Computed values

Formula & System & Functional & Remark & O K-edge σ_abs at peak 1 of 4 [Mb] & X-ray absorption cross-section σ at the 2nd of 4 O K-edge peaks [Mb] & O K-edge absorption cross section at the 3rd of 4 peaks [Mb] & O K-edge NEXAFS peak height (absolute cross section, 4th of 4 peaks) [Mb] \\
\hline
a-InGaZnO (In:Ga:Zn = 3:1:1) & O atom (neighbours Ga at 1.85 Å (which has 4 O), Zn at 1.95 Å (4 O), In at 2.24 Å (6 O), In at 2.30 Å (5 O)), defect-free, melt-quenched sample 4, broadened by 1 eV, energy scale aligned to the experimental peak of ZnO & r²SCAN with half a core hole & not checked against measurements; a learned potential made the glass & 1.29 & 0.83 & 0.92 & 0.44 \\